First-principles data

Formula; System; Functional; Remark; Stable charge state (E_F at VBM of monoclinic HfO2) [e]; q_stable (E_F at CBM of m-HfO2) [e]
O vacancy near the interface of the (001) face of monoclinic HfO2 on amorphous SiO2; 3.5 Å into the monoclinic HfO2 from interface 2, at a site bonded to 3 Hf; TASK; "one site in one model; shallow levels aren't counted; the defect moves or rebonds away from this site; a nearby site is lower; a lower state of another sort isn't counted"; 2; -2